Simulation summary

a-InGaZnO<sub>4</sub> (cooling rate 270 K/ps), In atom (bonded to 5 O; 3.43 Å from the defect) at interstitial H (charge +1; as a hydroxyl; nearest metals In at 2.7 Å, Zn at 2.8 Å, In at 2.8 Å, In at 3.1 Å and In at 3.1 Å) | r2SCAN (remark: not checked against measurements; a learned potential made the glass; includes a lasting rearrangement of the glass; without the cell's charged background, about 0.2 eV higher per unit of positive charge; with the core hole its sign may differ) | initial-state In 1s core-level binding energy shift relative to the In average in the defect-free film -0.17 eV | In 1s binding energy shift without final-state effects, relative to the same atom in the absence of the defect 0.24 eV